{"formula": "interstitial H near the a-Hf₀.₅Zr₀.₅O₂/a-SiO₂ interface", "case": "within amorphous Hf₀.₅Zr₀.₅O₂, 4.5 Å off interface 1, attached to 1 O in charge state q = +2, to 1 Hf and 1 Zr in charge state q = -2", "xc": "HSE06 hybrid DFT", "remark": "one site in one model; the glass itself may hold the carrier; its depth differs with its charge; this method missed its lab check; includes rebonding", "vertical charge transition level above the VBM of amorphous Hf₀.₅Zr₀.₅O₂ (charge -2 → -1) [eV]": 3.82, "Franck-Condon shift in the final state of the -2 → -1 charge transition [eV]": 1.36, "ΔQ (-1/-2) [amu^½ Å]": 20.1}